First-principles data

Task: estimate the r2SCAN result for tetragonal Ga$_{2}$SiTe (I-42d).
Answer: theoretical density 4.75 g/cm^3, E$_{hull}$ (compound itself excluded from the hull) 25 meV per atom and cohesion energy 3.35 eV/atom

Task: estimate the r2SCAN+rVV10 result for orthorhombic TlSrCl$_{3}$ (Pnma).
Answer: cell volume per atom 31.2 A^3/atom

Q: What does r2SCAN give for the (10-11) facet of hexagonal ThMn$_{2}$Co$_{3}$ (P6/mmm)?
A: The surface energy per unit area is 1.88 J m⁻².

Q: What does r2SCAN give for orthorhombic Ba$_{4}$InTaO$_{8}$ (Cmmm)?
A: The net spin moment is 0.00 μB/atom.

Q: What does Meep, on r2SCAN give for SnGe3 (P-4m2)?
A: The wire-grid extinction ratio (ER) at λ = 193 nm is 11.6 dB and the transmittance of the wire-grid polariser at a wavelength of 193 nm is 30 %.

Q: What does r2SCAN+rVV10 give for rhombohedral CsBaBr$_{3}$ (R3c)?
A: The cell volume per atom is 45.5 A^3/atom.

Task: estimate the hybrid HSE06, quasi-harmonic to first order result for orthorhombic Pb$_{3}$GeO$_{8}$ (Immm).
Answer: axial TEC (1/c)(dc/dT) at room temperature from HSE06 9.4 ×10⁻⁶ K⁻¹

Task: estimate the phonons at Γ and the response to a field (r2SCAN) result for monoclinic BiBO$_{3}$ (bismuth orthoborate) (P2$_{1}$/c).
Answer: total (electronic + ionic) dielectric constant passed to AMSET 17.2 and effective polar optical phonon energy 49 meV